Simulation summary

Compound & Space group & Theory & Result \\
\hline
C14H12BNO8 & P-1 & r2SCAN+rVV10 & electron mass (at 2° from a) 3.4 m_e; electron mass (at 2° from the normal to the ac plane) 9.0 m_e \\
C13H14Cl2SiZr & P-1 & r2SCAN+rVV10 shifted to the HSE06 gap & refractive index at long wavelengths 1.83; electronic permittivity 3.36; refractive index at 589 nm 1.88; birefringence at long wavelengths 0.031; birefringence at 589 nm 0.028; Abbe number 25 \\